According to transition-state theory on RPBE with r2SCAN+rVV10's prefactor, a single Fe adatom on the Au(100) surface (remark: the same calculation in r2SCAN+rVV10 missed its lab check on barriers; the prefactor is assumed, and may be tenfold off) has a rate per path of exchange with a surface atom (25 °C) of 5.6e+10 s⁻¹ and a rate per path of exchange with a surface atom (100 °C) of 1.4e+11 s⁻¹.
At the r2SCAN meta-GGA level, a free-standing (110) slab, 0.48 nm thick, of ZrSi2 (space group #63) (8-layer slab, Si-terminated on both sides, outermost Si–Si interlayer spacing 0.37 Å before relaxation, transport along [001] at 300 K) (remark: not checked against measurements; partly reconstructed from the ideal cut) shows a ballistic conductance per width of 3.02 G₀/nm, a ballistic conductance per cross-sectional area of 0.490 ×10¹⁵ S/m², a ratio to the bulk's ballistic conductance per area of 1.31 and a ratio to the bulk's conductivity (at the same constant relaxation time) of 1.09.
At the G0W0@ωB97X-D3(BJ)//ωB97X-D3(BJ) level, gaseous SnH2(AsH3) (name: (arsine)dihydridotin) (remark: not checked against measurements) shows a binding energy of occupied level 2 (counted from the highest, with levels of like energy grouped) of 10.2 eV, a binding energy of occupied level 3 (counted from the highest, with levels of like energy grouped) of 11.0 eV, a binding energy of occupied level 4 (counted from the highest, with levels of like energy grouped) of 14.2 eV, a binding energy of occupied level 5 (counted from the highest, with levels of like energy grouped) of 15.4 eV and a binding energy of occupied level 6 (counted from the highest, with levels of like energy grouped) of 21.8 eV.
According to HSE06-D3(BJ)//r2SCAN+rVV10, the etch step (*O)SiF3 + HF(g) + NH3(g) → *OH + NH3(g) + SiF4(g) (HF breaking the last Si-O back bond, with NH3 as the proton's relay; once the site has reacted with 1 HF) on α-quartz SiO2(0001) surface with 9.7 F atoms/nm² (1.44 nm² slab model) (remark: not checked against measurements) has a co-adsorption energy of both molecules before reaction (negative if bound) of -0.79 eV, a reaction energy (from the separated reactants to the separated products) of -0.09 eV, a reaction energy (from the separated reactants to the adsorbed products, before desorption) of -1.22 eV and a desorption energy of both gaseous products of 1.13 eV.
According to LAK with a full core hole on r2SCAN geometries, an O atom (neighbours Ga at 1.85 Å (which has 5 O), Zn at 1.93 Å (4 O), Zn at 2.02 Å (4 O)) in a-GaZnO (Ga:Zn = 2:1) (no defects, quench #5, broadening = 1 eV, energy calibrated to expt. ZnO peak) (remark: such values missed their lab check; a learned potential made the glass) has an onset of the O K-edge absorption (where the cross-section reaches 0.25 Mb) of 531.98 eV, a centroid of the O K-edge absorption (over 528 to 548 eV) of 538.43 eV, a peak energy of the O K-edge absorption (1st of 3 peaks) of 534.1 eV, a peak energy of the O K-edge absorption (2nd of 3 peaks) of 539.9 eV and a peak energy of the O K-edge absorption (3rd of 3 peaks) of 543.4 eV.
According to r2SCAN+rVV10, a shorted capacitor of tetragonal (P4mm) PbZr0.5Ti0.5O3 (001) between Ni-ended NiAl(001) electrodes (16 cation planes thick, ending in (Zr,Ti)O2 below and PbO above, ordered alloy, CsCl-type NiAl strained to fit the film, abrupt single-domain model) (remark: not checked against measurements; carriers spilled into the film in r2SCAN+rVV10, so barriers and fields reflect a pinned band edge, not the interface; such voltages were far off in lab checks, mostly with the wrong sign) has a built-in voltage (top electron barrier minus bottom, at zero displacement field) of 0.66 V.
According to HISS, N replacing O (N_O) in hexagonal La2O3 (space group #164) (spin-polarized, total moment 0 μB at charge state +5 and 1 μB at charge state +4) (remark: an unsure charge correction; the host also self-traps holes; such values missed their lab check) has a vertical photoionization energy (hole release from charge +5) of 3.02 eV.
According to harmonic transition-state theory on RPBE//rev-vdW-DF2, the reaction SiClCH3* → SiCH3* + Cl* on Ni/Si-terminated NiSi(010) (axes b < a < c) (remark: the surface itself rearranges; the barrier may be too low, as DFT didn't follow the whole path) has a log10 of the forward rate constant in s⁻¹ (200 °C) of 7.8, a log10 of the forward rate constant in s⁻¹ (300 °C) of 8.7, a log10 of the forward rate constant in s⁻¹ (400 °C) of 9.3 and a log10 of the backward rate constant in s⁻¹ (300 °C, per site at unit coverages) of 5.2.